compound	functional	remark	energy change of the surface reaction, each species adsorbed on its own [eV]
CHNH* dissociation into CH* and NH* on Mo(111)	rev-vdW-DF2	not checked against measurements	-0.89